{"compound": "monoclinic SnNiAg2", "space_group": "#6", "method": "LDA", "remark": "doubtful: it includes the strain energy of another functional's geometry", "E_f [eV/atom]": 0.02}
{"compound": "CuPt-ordered GaAs0.5Sb0.5", "space_group": "#160", "method": "PBE", "remark": "doubtful: it includes the strain energy of another functional's geometry", "E_f [eV/atom]": -0.22}